Crystal & Symmetry & System & Method & Remark & Electron affinity (EA) [eV] \\
\hline
CuGa₂AsSe₂(010) surface & #36 & 10.3 Å film & r2SCAN+D3(BJ)-ATM & - & 3.87 \\
W2SnS4Se2 & - & neutral W vacancy (next to 3 S and 3 Se) in a sheet, 27-atom cell & DFT-LDA & doubtful & 5.28 \\
Mg₂CuAs₂O₈(001) surface & #2 & 12.4 Å film & HISS & - & 4.44 \\
InAl2NAs2 & Cm & (010) surface, 7.5 Å film & HSE06 hybrid DFT & - & 3.62 \\
ordered SnS₁.₂Se₀.₈ & - & 2D sheet & EV93 & - & 4.61 \\
Ca₂MgAsSb(100) surface & #36 & 8.8 Å film & r2SCAN+D3(BJ) & - & 2.81 \\
TiSnS4 & P21/c & (001) surface, 12.2 Å film & HSE06 hybrid DFT & - & 5.21 \\
LiCNS(010) surface & #62 & 7.3 Å film & vdW-DF3-opt2 & doubtful: the cells may differ in a second way, such as a distortion that only some of them made, so their differences needn't come from the stated change & 2.30 \\
SrAu₂SiSe₄(010) surface & #23 & 19.3 Å film & WC & - & 4.03 \\
CdHg4STe4 & Imm2 & (100) surface, 9.0 Å film & r2SCAN meta-GGA & - & 4.24 \\
MgAg2GeTe4 & I-42m & (100) surface, 12.7 Å film & WC & - & 4.98 \\
HfSn2SiO8 & Immm & (001) surface, 10.0 Å film & DFT (PBEsol) & - & 5.43 \\